Simulation summary

h-BN, vacancy–C complex (VN–CB), at the measured lattice, charge +1, spin 1/2, about C2v symmetry, nucleus: B with 3 N at 1.44 to 1.45 Å, 5.16 Å from the atom with the most spin, mean of 2 alike; r2SCAN on HSE06 geometries (remark: in a test radical the isotropic part was over 25% off the all-electron value); isotropic ¹¹B hyperfine coupling a: 8.40 MHz; axial ¹¹B hyperfine coupling b (A∥ = a + 2b): 1.05 MHz